* OH-terminated amorphous HfO2 (6.7 OH nm⁻²), reaction C5H13O3Si* + H* → C5H14O3Si at a full inhibitor layer of trimethoxy(propyl)silane (bound by Si(nPr)(OMe)3 + H* → SiC5H13O2* + CH4O; 2.5 per nm²), in-plane cell area 1.19 nm²: HSE06-D3(BJ)//r2SCAN+rVV10 (remark: r2SCAN+rVV10 missed its lab check on layers' densities and losses; a higher saddle may lie on the way; one patch of a glass that a learned potential made) activation barrier 1.13 eV
* 4H-silicon carbide, Pb substituting for C, 4H, hex. C lattice site, uncharged: PBEsol (remark: from a small supercell, whose images affect the defect strongly) on-site force constant of Pb (softest direction) 23.5 eV/Å², on-site force constant of Pb (intermediate direction) 24.4 eV/Å², on-site force constant of Pb (stiffest direction) 24.4 eV/Å²
* gas-phase dissociative ionization e⁻ + SnMe2Et → SnMe2 + C2H5⁺ + 2 e⁻: ωB97M-V//ωB97X-D3(BJ) (remark: not checked against measurements) thermochemical threshold energy at 0 K 9.47 eV
* near-interface oxygen vacancy in a-HfO2/a-In3GaZn2O8, interface 1, depth 2.9 Å into a-In3GaZn2O8, CN(Ga) = 2, CN(In) = 2, Fermi energy at the a-In3GaZn2O8 VBM, molecular O2 as reference: HSE06 (remark: one site in one model; a charge may be bound only by the small cell; not checked against measurements) formation energy (charge +1) 1.22 eV
* β-gallium oxide, N substituting for O, 4i Wyckoff site, 3 Ga neighbours, mean distance 1.87 Å: HSE06 (remark: the host's gap may be too narrow; not checked against measurements) transition level above valence band (+1/0) 1.66 eV, transition level below conduction band (+1/0) 2.57 eV, transition level above valence band (0/-1) 2.98 eV, transition level below conduction band (0/-1) 1.25 eV; vs experiment: Ga2O3 (β, C2/m): defect level above the valence band = 0.165 eV (film, for N, acceptor)
* substitutional Al on W sites at the (112)[1-10] symmetric tilt grain boundary of C11b-WSi2, most open W substitutional site, solute coverage 1/0.82 nm⁻²: r2SCAN (remark: not checked against measurements) segregation energy from a substitutional site in bulk WSi2 (negative if bound) -1.60 eV
* GaN(0001) (0.75 ML OH and 0.25 ML H2O filling the Ga top sites) + 3.8 HF adsorbed per nm², 1.05 nm² slab cell: r2SCAN+rVV10 (remark: a rebuilt layer, which a real surface needn't reach; from a provisional projection; the polar slab has an unscreened field; the starting surface has a lower form) mean ICOHP of the intact back bonds to N before the modification (surface Ga bonded to 1 F of the added atoms) -5.63 eV, mean ICOHP of the intact back bonds to N after the modification (surface Ga bonded to 1 F of the added atoms) -5.83 eV
* aluminum interstitial in amorphous InGaZnO4, Fermi level at the middle of the band gap: PBEsol on r2SCAN geometries (remark: not checked against measurements; a learned potential made the glass) most stable charge state 3 e
* tetragonal barium titanate, interstitial Cu atom: HSE06 (remark: the perfect host is probably unstable at 0 K; a lower state may be missing; this method missed its lab check on levels) emission width at 300 K (electron capture at charge +3) 0.72 eV
* low-density a-InGaZnO4 (ρ = 5.24 g/cm³), O atom (of a hydroxyl; neighbours Zn at 2.05 Å (which has 5 O), In at 2.15 Å (6 O); H at 0.971 Å; 0.97 Å from the defect) at interstitial H (charge -1; as a hydroxyl; nearest metals Zn at 2.7 Å, In at 2.7 Å, Ga at 3.0 Å, Ga at 3.1 Å and In at 3.2 Å): HSE06 ΔSCF on r2SCAN geometries (remark: a learned potential made the glass; metals trap two of the electrons, and in HSE06 such forms are almost never as stable as charge +1; includes a lasting rearrangement of the glass; without the cell's charged background, about 0.2 eV higher per unit of positive charge) core-level O 1s binding-energy shift (relative to its element's mean in the defect-free film) 0.41 eV
* gas-phase electron-impact dissociative ionization e + ClCN → CN⁺ + Cl + 2e, parent molecule: cyanogen chloride: B2GP-PLYP-D3(BJ)//ωB97X-D3(BJ) (remark: this method's mean absolute error is over its lab check's limit) thermochemical threshold energy at 0 K 18.49 eV
* clean Ta-terminated θ-TaN(0001) surface with an adsorbed Ag_4 cluster, lowest-energy structure found, unreacted with the surface: r2SCAN+rVV10 (remark: this method missed its lab check; the program warned about an electronic state; the slab's magnetism may be an artefact) binding energy per atom against isolated adatoms (positive if bound) 0.03 eV, energy to detach one atom as an isolated adatom 0.10 eV, energy per atom relative to the bulk metal -0.34 eV, binding energy per atom against free atoms (positive if bound) 3.51 eV, energy to split into adsorbed clusters of 2 and 2 atoms 0.17 eV
* SiI2 adsorbed on Ni-terminated δ-Ni2Si(100) (axes b < a < c): rev-vdW-DF2 (remark: this method missed its lab check on binding energies; a bond is so stretched that an adsorbate may be little more than its pieces) harmonic free energy of adsorption at 10 Pa (200 °C) -2.29 eV, harmonic free energy of adsorption at 10 Pa (300 °C) -2.02 eV, harmonic free energy of adsorption at 10 Pa (400 °C) -1.75 eV
* Cu2O(100) with 5.6 bridging OH per 100 Å² (model for the native oxide on copper), reaction O-[C3H9Si]* + Ru(EtCp)2 → O-Ru(EtCp)* + [C3H9Si]EtCp (Ru(EtCp)2 = bis(ethylcyclopentadienyl)ruthenium) at a full inhibitor layer of (dimethylamino)trimethylsilane (bound by SiMe3(NMe2) + H* → SiC3H9* + C2H7N; 2.8 per nm²), surface cell area 1.43 nm², p = 10 Pa: transition-state theory on HSE06-D3(BJ)//r2SCAN+rVV10 (remark: not checked against measurements; from a constrained structure, not a true saddle; the final products' energy is unknown; with estimated vibrations) log10 of the net rate per site in s⁻¹, ignoring competing reactions (150 °C) -65.4, log10 of the net rate per site in s⁻¹, ignoring competing reactions (250 °C) -53.0, log10 of the net rate per site in s⁻¹, ignoring competing reactions (350 °C) -44.5
* bare (100) face of TiN, reaction RuO4 → RuO4* (between the inhibitors) at a full inhibitor layer of acetylacetone (enol) (bound by Hacac → C5H7O2* + ½ H2; 3.4 per nm²), surface cell area 1.78 nm², p = 10 Pa: transition-state theory on r2SCAN+rVV10 (remark: not checked against measurements; each molecule is taken to wait as the bound ion; from a constrained structure, not a true saddle; its electronic state is in doubt; other bonds change too; the adsorbed precursor is ionized, so this holds only at about one per cell; the top may be a constrained point on the way into the layer; with estimated vibrations) log10 of the net rate per site in s⁻¹, ignoring competing reactions (150 °C) 2.4, log10 of the net rate per site in s⁻¹, ignoring competing reactions (250 °C) 4.0, log10 of the net rate per site in s⁻¹, ignoring competing reactions (350 °C) 4.2
* aqueous [Mn(OH)3(H2O)3], octahedral, quintet: ωB97M-V/SMD//B3LYP-D4 with no outer waters intrinsic atomic orbital charge on Mn 1.65 e, mean intrinsic atomic orbital charge per water ligand 0.08 e, mean intrinsic atomic orbital charge per hydroxide ligand -0.63 e, intrinsic atomic orbital charge on the most positive H 0.437 e, spin population on Mn 3.86
* Mo at the (10-11)[1-210] symmetric tilt grain boundary in hcp Ru, 1.52 solute atoms per nm²: r2SCAN (remark: this method missed its lab check) segregation energy from its most stable site in bulk Ru (negative if bound) (most stable site) -0.23 eV
* a single Cu adatom at a B step (with a triangular microfacet), with Al in every second site of its edge, of Cu(111): transition-state theory on r2SCAN+rVV10 (remark: this method missed its lab check on barriers; the added element's arrangement is assumed) rate per path of descending the step by a hop (25 °C) 16000 s⁻¹, rate per path of descending the step by a hop (100 °C) 700000 s⁻¹, rate per path of descending the step by a hop (250 °C) 5.1e+07 s⁻¹, rate per path of descending the step by a hop (400 °C) 5.5e+08 s⁻¹
* Ag/1H-WSe2 monolayer with one upper-face Se monovacancy (one Ag atom, no substrate), adatom binding site reached from the lower side: r2SCAN+rVV10 (remark: this method missed its lab check) height above the sheet's mid-plane -3.80 Å
* Cr single atom + V_Se(top) + V_Se(bottom), nearest pair, in free-standing 1T-PtSe2 monolayer: HSE06+rVV10 on r2SCAN+rVV10 geometries (remark: the same calculation in r2SCAN+rVV10 missed its lab check; may not be converged) energy relative to the free atom (at the transition state for passing through) -3.04 eV, energy relative to an adatom on the pristine sheet (at the transition state for passing through) -1.52 eV
* reaction Mo((CH3)3CN)2(N(CH3)2)2* + O* → Mo(CH3C(CH2)(CH3)N)((CH3)3CN)(N(CH3)2)2* + OH* on Mo(111): r2SCAN+rVV10//rev-vdW-DF2 (remark: the same calculation in rev-vdW-DF2 missed its lab check) activation barrier from the separately adsorbed reactants 0.85 eV
* OH-terminated amorphous Ta2O5 (4.7 OH nm⁻²), MoCl5 adsorbed on a full inhibitor layer of ethanol (bound by EtOH + OH* → C2H5O* + H2O; 4.7 per nm²), in-plane cell area 1.27 nm²: transition-state theory on r2SCAN+rVV10 (remark: not checked against measurements; it binds more strongly between the inhibitors; one patch of a glass that a learned potential made; rates may be too high at low temperature; the slab has a lower form; with estimated vibrations) log10 of the rate constant of molecular desorption in s⁻¹ (250 °C) 12.6
* amorphous In-Ga-Zn-O (In:Ga:Zn = 1:1:4), O atom (bonded to 3 In and 1 Ga; 3.26 Å from the defect) at interstitial H (charge -1; as a hydroxyl; nearest metals Zn at 2.3 Å, In at 2.6 Å, Ga at 2.7 Å, In at 2.8 Å and Ga at 2.8 Å): r2SCAN (remark: such values missed their lab check; a learned potential made the glass; it may ionize in a larger cell; metals trap two of the electrons, and in HSE06 such forms are almost never as stable as charge +1) quadrupole coupling C_Q of ¹⁷O -1.91 MHz, field-gradient asymmetry η 0.62
* oxygen interstitial (O_i) in amorphous In2O3, at a site where it rests at charge 0 as a peroxide ion, with O bonded to In at 2.21 Å, In at 2.45 Å, In at 2.57 Å, and O bonded to In at 2.18 Å, In at 2.23 Å, Fermi level at the conduction band minimum, against ½O2: HSE06 (remark: a learned potential made the glass; not checked against measurements, and a related check on crystals missed; a single hole may be bound too weakly; one site in one model; a lower form of another sort isn't counted) formation energy (charge -1) 0.47 eV